Simulation summary

Cu₈SeS₅ (No. 216) | r2SCAN | Cu–S nearest-neighbor distance 2.24 Å | Cu–Se nearest-neighbor distance 2.36 Å
C₂₀H₃₆N₄O₄P₂S₄ (No. 2) | r2SCAN+rVV10 | H–N nearest-neighbor distance 1.02 Å | C–H nearest-neighbor distance 1.08 Å | C–N nearest-neighbor distance 1.35 Å | closest C–C contact distance 1.38 Å | C–O nearest-neighbor distance 1.47 Å | P–O nearest-neighbor distance 1.58 Å
Sr₂AlGe₃ (No. 69) | r2SCAN | Al–Ge nearest-neighbor distance 2.45 Å | Sr–Ge nearest-neighbor distance 3.29 Å
SrMnBi₂ (No. 139) | r2SCAN+rVV10 | Mn–Bi nearest-neighbor distance 2.85 Å | closest Bi–Bi contact distance 3.21 Å | Sr–Bi nearest-neighbor distance 3.50 Å
CoNi₂Al₃ (No. 123) | r2SCAN | Co–Al nearest-neighbor distance 2.46 Å | Ni–Al nearest-neighbor distance 2.47 Å
SiO2 (Pna21) | r2SCAN | Si–O nearest-neighbor distance 1.61 Å
Ba₅Pt₂AlO₁₁ (No. 62) | r2SCAN | Al–O nearest-neighbor distance 1.73 Å | Pt–O nearest-neighbor distance 1.95 Å | Ba–O nearest-neighbor distance 2.52 Å
Sc3CuSe (Cmcm) | r2SCAN | Sc–Se nearest-neighbor distance 2.61 Å | Sc–Cu nearest-neighbor distance 2.66 Å